First-principles data

Crystal  Symmetry  Theory  Mean distance from Si to its nearest neighbour [Å]  Mean distance from Ge to its nearest neighbour [Å]
Sn2SiGe4C  Cm  DFT (r2SCAN)  1.993  2.349